First-principles data

columbite-type ZnV2O6 was studied in r²SCAN, where its density equals 4.84 g/cm³, its formation energy ΔE_cp relative to the most competing phases equals 11 meV/atom and its cohesive energy equals 5.42 eV atom⁻¹. Measurements on ZnV2O6 (C2) find a density of 4350 kg/m³, or 4.35 g/cm³.
Within r²SCAN+rVV10, UH2I2 [P-3m1] is found to have a density of 7.79 g/cm³, a formation energy ΔE_cp relative to the most competing phases of 22 meV/atom and a cohesive energy of 3.53 eV atom⁻¹.
Within r²SCAN, Sc23Al40AsO96 [No. 21] is found to have a density of 3.88 g/cm³, a formation energy ΔE_cp relative to the most competing phases of 39 meV/atom and a cohesive energy of 6.63 eV atom⁻¹.
Within r²SCAN+U, Mg4Mn5Te3O18 [No. 15] is found to have a density of 4.85 g/cm³ and a formation energy ΔE_cp relative to the most competing phases of 44 meV/atom.
CoPd2Te2 [No. 72] was studied in r²SCAN+rVV10, where its density equals 9.71 g/cm³, its formation energy ΔE_cp relative to the most competing phases equals 53 meV/atom, its cohesive energy equals 4.02 eV atom⁻¹ and its DOS at the Fermi level equals 0.38 per eV per atom.
Ag2SnTe2S [No. 36] was studied in r²SCAN, where its density equals 5.70 g/cm³, its formation energy ΔE_cp relative to the most competing phases equals 41 meV/atom and its cohesive energy equals 2.94 eV atom⁻¹.
Y8TcSi7O28 [No. 1] was studied in r²SCAN, where its density equals 4.19 g/cm³, its formation energy ΔE_cp relative to the most competing phases equals 61 meV/atom and its cohesive energy equals 6.79 eV atom⁻¹.
HoMgNi [No. 63] was studied in r²SCAN, where its density equals 6.63 g/cm³, its formation energy ΔE_cp relative to the most competing phases equals -8 meV/atom and its DOS at the Fermi level equals 0.60 per eV per atom.
Within r²SCAN, Co2Sn13 [P-1] is found to have a density of 7.11 g/cm³, a formation energy ΔE_cp relative to the most competing phases of 126 meV/atom, a cohesive energy of 3.33 eV atom⁻¹ and a DOS at the Fermi level of 0.35 per eV per atom.
Within r²SCAN, AgGeSiP3 [No. 8] is found to have a density of 4.15 g/cm³, a formation energy ΔE_cp relative to the most competing phases of 22 meV/atom and a cohesive energy of 3.68 eV atom⁻¹.
Th2Pd [I4/mcm] was studied in r²SCAN, where its density equals 11.86 g/cm³, its formation energy ΔE_cp relative to the most competing phases equals 1 meV/atom, its cohesive energy equals 5.84 eV atom⁻¹ and its DOS at the Fermi level equals 0.97 per eV per atom.
In2S5 [P21/c] was studied in r²SCAN, where its density equals 3.24 g/cm³, its formation energy ΔE_cp relative to the most competing phases equals 150 meV/atom and its cohesive energy equals 3.19 eV atom⁻¹.
Within r²SCAN, YMg4Ga2 [No. 65] is found to have a density of 3.58 g/cm³, a formation energy ΔE_cp relative to the most competing phases of 28 meV/atom, a cohesive energy of 2.68 eV atom⁻¹ and a DOS at the Fermi level of 0.37 per eV per atom.
Cu4CdP10 [No. 160] was studied in r²SCAN, where its density equals 4.02 g/cm³, its formation energy ΔE_cp relative to the most competing phases equals 51 meV/atom, its cohesive energy equals 3.49 eV atom⁻¹ and its DOS at the Fermi level equals 0.17 per eV per atom.
La16Ni7FeIr8O48 [No. 2] was studied in r²SCAN+U, where its density equals 8.34 g/cm³, its formation energy ΔE_cp relative to the most competing phases equals 5 meV/atom and its DOS at the Fermi level equals 0.20 per eV per atom.
Th3TlC [No. 221] was studied in r²SCAN+rVV10, where its density equals 11.60 g/cm³, its formation energy ΔE_cp relative to the most competing phases equals 28 meV/atom, its cohesive energy equals 6.14 eV atom⁻¹ and its DOS at the Fermi level equals 0.86 per eV per atom.
AgZn2GaO4 [I-42m] was studied in r²SCAN, where its density equals 6.15 g/cm³, its formation energy ΔE_cp relative to the most competing phases equals 79 meV/atom and its cohesive energy equals 3.95 eV atom⁻¹.
Ca2MgPd2 [No. 71] was studied in r²SCAN, where its density equals 4.65 g/cm³, its formation energy ΔE_cp relative to the most competing phases equals -13 meV/atom, its cohesive energy equals 3.47 eV atom⁻¹ and its DOS at the Fermi level equals 0.41 per eV per atom.
Ag3PTe4 [No. 4] (ISPIN = 1) was studied in r²SCAN+rVV10, where its density equals 6.22 g/cm³ and its cohesive energy equals 2.85 eV atom⁻¹.
Ag2HgSe2 [No. 14] was studied in r²SCAN+rVV10, where its density equals 8.49 g/cm³, its formation energy ΔE_cp relative to the most competing phases equals 10 meV/atom and its cohesive energy equals 2.66 eV atom⁻¹.
Nb2PtTe6 [No. 162] was studied in vdW-DF-cx, where its density equals 7.92 g/cm³, its formation energy ΔE_cp relative to the most competing phases equals 192 meV/atom and its DOS at the Fermi level equals 0.86 per eV per atom.
Within r²SCAN, Mn3Co4Ge [No. 123] is found to have a density of 8.55 g/cm³, a formation energy ΔE_cp relative to the most competing phases of 36 meV/atom, a cohesive energy of 4.25 eV atom⁻¹ and a DOS at the Fermi level of 0.51 per eV per atom.
Within r²SCAN, NbRh4In3 [No. 139] is found to have a density of 10.79 g/cm³, a formation energy ΔE_cp relative to the most competing phases of -10 meV/atom, a cohesive energy of 4.96 eV atom⁻¹ and a DOS at the Fermi level of 0.21 per eV per atom.
Within r²SCAN+rVV10, CuAu-type CuInSe2 is found to have a density of 5.77 g/cm³, a formation energy ΔE_cp relative to the most competing phases of -31 meV/atom, a cohesive energy of 3.58 eV atom⁻¹ and a DOS at the Fermi level of 0.00 per eV per atom. Experiment gives CuInSe2 (I-42d) a cohesive energy of 3.239 eV per atom (mass spectrometry). Experiment gives CuInSe2 (chalcopyrite, I-42d) a density of 5.77 g/cm³.
Within r²SCAN+rVV10, GeSeS [No. 24] is found to have a density of 4.03 g/cm³, a formation energy ΔE_cp relative to the most competing phases of 4 meV/atom and a cohesive energy of 3.63 eV atom⁻¹. When GeSeS (α) is measured, the density is 4 g/cm³.
V64MoSi31C32 [No. 187] was studied in r²SCAN, where its density equals 5.34 g/cm³, its formation energy ΔE_cp relative to the most competing phases equals 54 meV/atom, its cohesive energy equals 5.99 eV atom⁻¹ and its DOS at the Fermi level equals 0.52 per eV per atom.
Dy2Ir3Al9 [No. 63] was studied in r²SCAN, where its density equals 8.23 g/cm³, its formation energy ΔE_cp relative to the most competing phases equals -150 meV/atom and its DOS at the Fermi level equals 0.31 per eV per atom.
Within r²SCAN+rVV10, kyawthuite (BiSbO4) is found to have a density of 8.45 g/cm³, a formation energy ΔE_cp relative to the most competing phases of -79 meV/atom and a cohesive energy of 4.34 eV atom⁻¹.
SrCaSi [No. 62] was studied in r²SCAN, where its density equals 2.85 g/cm³, its formation energy ΔE_cp relative to the most competing phases equals -20 meV/atom and its cohesive energy equals 3.40 eV atom⁻¹.
Within r²SCAN+rVV10, Hf2SiPTe2 [No. 115] is found to have a density of 8.35 g/cm³, a cohesive energy of 5.37 eV atom⁻¹ and a DOS at the Fermi level of 0.208 per eV per atom.
ZnGaSbTe [No. 160] was studied in r²SCAN+rVV10, where its density equals 5.62 g/cm³, its formation energy ΔE_cp relative to the most competing phases equals 25 meV/atom and its cohesive energy equals 2.83 eV atom⁻¹.
Within r²SCAN, beta-W-type Nb3In is found to have a density of 8.75 g/cm³, a formation energy ΔE_cp relative to the most competing phases of 33 meV/atom, a cohesive energy of 5.48 eV atom⁻¹ and a DOS at the Fermi level of 1.62 per eV per atom.